DFT results

The point defect Ga(In) in In2O7Si2 (Fd-3m) (1-in-8 replacement) was studied in DD-PBE0, where its calculated widest gap in the density of states around E_F equals 4.166 eV and its calculated energy gap between occupied and unoccupied states equals 4.166 eV.